Computed values

r²SCAN+D3(BJ) predicts that an atomically thin sheet of RhSbS3 (space group P21/m) (2 monolayers) has an energy of cleavage of 0.35 J m-2.
rVV10 predicts that an atomically thin sheet of ZrSHBr (space group R3m) (4 monolayers) has an energy of cleavage of 0.62 J m-2.
r²SCAN+D3(BJ) gives a sheet of WVS4 (space group Cm) (1 layer) an energy of cleavage of 0.50 J m-2.
DFT (LDA) predicts that an atomically thin sheet of Sn3S4Se2 (space group R3) (3 monolayers) has an energy of cleavage of 0.29 J m-2.